compound, symmetry, functional, theoretical minimum direct energy gap [eV]
hexagonal lithium arsenide, P6₃/mmc, PBEsol+D3(BJ), 2.033